Calculated properties

SrCaO4H2 (P21/m) / DFT-r2SCAN / net magnetic moment μ 0.00 Bohr magnetons per atom
LiCo15(TeO3)8F16 (P1) / r2SCAN+U (remark: the magnetic order is undecided) / net magnetic moment μ 0.03 Bohr magnetons per atom
Al5Na3Se8 (P422) / DFT-r2SCAN / net magnetic moment μ 0.00 Bohr magnetons per atom
BaZn(BO3)F (P-6) / DFT-r2SCAN / net magnetic moment μ 0.00 Bohr magnetons per atom